Within RPBE, a (010)-oriented surface of orthorhombic YFe6Al6 (space group #71) is found to have a RPBE adsorption energy of COOH of -1.07 eV, a RPBE adsorption energy of HCOO of -2.10 eV and a COOH adsorption energy minus HCOO adsorption energy using the RPBE functional of 1.030 eV.
Within RPBE, a (20-25)-oriented surface of rhombohedral Y2Ni3Zn (space group #166) (slab: large) is found to have a RPBE adsorption energy of COOH of -2.21 eV, a RPBE adsorption energy of HCOO of -3.31 eV and a COOH adsorption energy minus HCOO adsorption energy using the RPBE functional of 1.107 eV.
The (010) surface of HoFe6Ga6 (space group Immm) was studied in RPBE, where its RPBE adsorption energy of COOH equals -0.61 eV, its RPBE adsorption energy of HCOO equals -2.38 eV and its COOH adsorption energy minus HCOO adsorption energy using the RPBE functional equals 1.770 eV.
SmCu6In6 (space group Immm) was studied in RPBE (remark: −1.16 eV on another face), where its RPBE adsorption energy of COOH equals -0.29 eV.
Within RPBE, the (010) surface of Ni4InSb (space group Cmcm) is found to have a RPBE adsorption energy of COOH of -0.16 eV, a RPBE adsorption energy of HCOO of -0.91 eV and a COOH adsorption energy minus HCOO adsorption energy using the RPBE functional of 0.752 eV.
monoclinic Zr2Ni6Si (space group #12) was studied in RPBE, where its RPBE adsorption energy of COOH equals -1.87 eV, its RPBE adsorption energy of HCOO equals -2.51 eV and its COOH adsorption energy minus HCOO adsorption energy using the RPBE functional equals 0.636 eV.